Ti11HfN16 (Pm) | r2SCAN meta-GGA (remark: doubtful: the cell and its end members may not have kept one structure) | enthalpy of mixing ΔH_mix from the Pnma end members Hf3N4 and Ti3N4 7.174 meV/atom